crystal & functional & remark & thermochemical threshold at 0 K [eV] \\
\hline
the gas-phase dissociative ionization e⁻ + BH(OH) → B(OH) + H⁺ + 2 e⁻ & r²SCAN-D4//ωB97X-D3(BJ) & not checked against measurements & 16.24 \\
gas-phase dissociative ionization e⁻ + BCl(OMe) → B(OMe) + Cl⁺ + 2 e⁻ & PBE0-D3(BJ)//ωB97X-D3(BJ) & not checked against measurements & 16.38 \\